LAK gives calcium incorporated on the lanthanum sublattice (Ca_La) in B6La (Pm-3m) (1-in-4 replacement) an electronic DOS in a window of about ±0.4 eV centered on the Fermi energy of 0.114 states/eV per atom. GGA-PBEsol gives Ag3Al5 (Amm2) an electronic DOS in a window of about ±0.4 eV centered on the Fermi energy of 0.346 states/eV per atom. GGA-PBE predicts that C15 Al2Ca has an electronic DOS in a window of about ±0.4 eV centered on the Fermi energy of 0.505 states/eV per atom. GGA-PBEsol predicts that Ga4PAs2Sb (R3m) has an electronic DOS in a window of about ±0.4 eV centered on the Fermi energy of 0.042 states/eV per atom. GGA-PBE gives a neutral H interstitial in Ga5N2P2As (R3m) (40-atom cell) an electronic DOS in a window of about ±0.4 eV centered on the Fermi energy of 0.086 states/eV per atom. r²SCAN predicts that bismuth incorporated on the germanium sublattice (Bi_Ge) (site 3 of 4) in CGeSi2 (Cm) (1-in-8 replacement) has an electronic DOS in a window of about ±0.4 eV centered on the Fermi energy of 0.131 states/eV per atom. RPBE predicts that MoWN2 (P-6m2) has an electronic DOS in a window of about ±0.4 eV centered on the Fermi energy of 0.530 states/eV per atom. GGA-PBEsol gives chlorine incorporated on the oxygen sublattice (Cl_O) in ordered Cd0.5Zn0.5O (R-3m) (7.14% Cl doping) an electronic DOS in a window of about ±0.4 eV centered on the Fermi energy of 0.041 states/eV per atom. r²SCAN predicts that Th3Sc (Pm-3m) (remark: doubtful) has an electronic DOS in a window of about ±0.4 eV centered on the Fermi energy of 1.466 states/eV per atom and an enthalpy of mixing ΔH_mix with respect to pure Fm-3m thorium and Fm-3m scandium of 46.72 meV per atom. PBE+D3(BJ) gives molybdenum incorporated on the niobium sublattice (Mo_Nb) in NbS4Sb (P3m1) (1-in-4 replacement) an electronic DOS in a window of about ±0.4 eV centered on the Fermi energy of 0.477 states/eV per atom. LAK predicts that oxygen incorporated on the nitrogen sublattice (O_N) in AsB2N (C2/m) (25% O-doped, at a (010) biaxial strain of +3% (ordered structure's axes)) (remark: doubtful: the k-mesh, or the interpolation on it, may be too coarse) has an electronic DOS in a window of about ±0.4 eV centered on the Fermi energy of 0.101 states/eV per atom. DFT-LDA predicts that Au2Th (P6/mmm) has an electronic DOS in a window of about ±0.4 eV centered on the Fermi energy of 0.687 states/eV per atom. GGA-PBEsol predicts that carbon incorporated on the nitrogen sublattice (C_N) (site 1 of 2) in HfN3Zr2 (Immm) (6.67% C doping) (remark: doubtful: the k-mesh, or the interpolation on it, may be too coarse) has an electronic DOS in a window of about ±0.4 eV centered on the Fermi energy of 0.317 states/eV per atom. GGA-PBE predicts that a neutral S-on-Pt antisite (next to 2 S and 4 Se) in TiPt3SSe7 (Pm) (24-atom cell) (remark: doubtful: the average over energy may be far from the value at the Fermi level itself, and can even change the other way) has an electronic DOS in a window of about ±0.4 eV centered on the Fermi energy of 0.246 states/eV per atom. TPSS gives a neutral zirconium-site vacancy (V_Zr) in Ge2HfS2Zr (P4mm) (24 atoms per supercell) an electronic DOS in a window of about ±0.4 eV centered on the Fermi energy of 0.214 states/eV per atom. GGA-PBEsol gives cadmium incorporated on the silver sublattice (Cd_Ag) (site 2 of 3) in Ag5Au (P-3m1) (1-in-20 replacement) an electronic DOS in a window of about ±0.4 eV centered on the Fermi energy of 0.256 states/eV per atom. GGA-PBEsol gives nitrogen incorporated on the carbon sublattice (N_C) (site 5 of 8) in C8MoSi7 (R3m) (4.17% N doping) an electronic DOS in a window of about ±0.4 eV centered on the Fermi energy of 0.160 states/eV per atom. MS2 predicts that zirconium incorporated on the titanium sublattice (Zr_Ti) in ordered Hf0.5Ti0.5Si (Pmn2_1) (25% Zr doping) has an electronic DOS in a window of about ±0.4 eV centered on the Fermi energy of 0.305 states/eV per atom. r2SCAN+D3(BJ) predicts that Si4TiV (Pm) has an electronic DOS in a window of about ±0.4 eV centered on the Fermi energy of 0.412 states/eV per atom. r²SCAN gives Pb substituting for As (next to 3 Fe and 1 Zn) in Na4Fe3ZnAs4 (Pmm2) (25% Pb) an electronic DOS in a window of about ±0.4 eV centered on the Fermi energy of 0.392 states/eV per atom, a spin polarization near the Fermi level of -24.06 %, a total spin magnetic moment of the cell of 9.715 μB and a largest single-site spin moment (m_max) of 3.129 μB. DFT-LDA gives Au2CuSn3 (P-31m) an electronic DOS in a window of about ±0.4 eV centered on the Fermi energy of 0.379 states/eV per atom. DFT-LDA gives the (11-20) surface of NiAs-type CrSb (P63/mmc) (6.0 Å film) an electronic DOS in a window of about ±0.4 eV centered on the Fermi energy of 0.741 states/eV per atom, a spin polarization near the Fermi level of 22.79 % and a largest single-site spin moment (m_max) of 3.575 μB. RPBE+U gives Al6MoTi (C2/m) an electronic DOS in a window of about ±0.4 eV centered on the Fermi energy of 0.229 states/eV per atom. WC predicts that ordered Hf0.5Zr0.5Mo2 (F-43m) has an electronic DOS in a window of about ±0.4 eV centered on the Fermi energy of 0.603 states/eV per atom. BLYP predicts that a neutral hafnium-site vacancy (V_Hf) in HfN2W (P-6m2) (36 atoms per supercell) has an electronic DOS in a window of about ±0.4 eV centered on the Fermi energy of 0.218 states/eV per atom. SCAN predicts that antimony incorporated on the silicon sublattice (Sb_Si) (site 1 of 2) in Si4TaTi3 (Pmmm) (1-in-16 replacement) has an electronic DOS in a window of about ±0.4 eV centered on the Fermi energy of 0.529 states/eV per atom. PW91 gives CNbTa (P3m1) an electronic DOS in a window of about ±0.4 eV centered on the Fermi energy of 0.368 states/eV per atom. GGA-PBE predicts that Hg3Zr (Pm-3m) (remark: doubtful) has an electronic DOS in a window of about ±0.4 eV centered on the Fermi energy of 0.710 states/eV per atom. r²SCAN predicts that titanium incorporated on the hafnium sublattice (Ti_Hf) (site 2 of 2) in ordered Hf0.375Zr0.625N (P-6m2) (16.7% Ti doping) has an electronic DOS in a window of about ±0.4 eV centered on the Fermi energy of 0.252 states/eV per atom. r²SCAN gives HfSe6TiZr (P3m1) an electronic DOS in a window of about ±0.4 eV centered on the Fermi energy of 0.142 states/eV per atom. SCAN gives Al2Hf3NiTi3 (Amm2) an electronic DOS in a window of about ±0.4 eV centered on the Fermi energy of 0.946 states/eV per atom. r²SCAN predicts that NbPSe (C2/m) has an electronic DOS in a window of about ±0.4 eV centered on the Fermi energy of 0.438 states/eV per atom.